Calculated properties

Within r2SCAN on HSE06 geometries, a F-on-C substitution adjacent to a vanadium-on-Si substitution in 4H-silicon carbide (4H polytype, charge +1, spin 3/2, on the hexagonal site of C and the quasi-cubic site of Si, about C1 symmetry, nucleus: Si with 4 C at 1.85 to 1.89 Å, 3.16 Å from the atom with the most spin) (remark: this charge is never the stable one; a state with opposed spins is lower; the ground state is unsure; the isotropic part lacks core polarization) is found to have a ²⁹Si a_iso of -12.2 MHz and an anisotropic ²⁹Si hyperfine constant b (A∥ = a + 2b) of -0.74 MHz. Within r2SCAN on HSE06 geometries, a Cr-on-Si substitution (CrSi) in zinc-blende Si₀.₅Ge₀.₅ [F4̄3m, #216] (an ordered alloy, charge -1, spin 3/2, about C3v symmetry, nucleus: Si with 4 Ge at 2.37 to 2.41 Å, 3.87 Å from the atom with the most spin, mean of 3 alike) (remark: may be spin-contaminated; the isotropic part lacks core polarization) is found to have a ²⁹Si a_iso of -4.37 MHz and an anisotropic ²⁹Si hyperfine constant b (A∥ = a + 2b) of 0.27 MHz.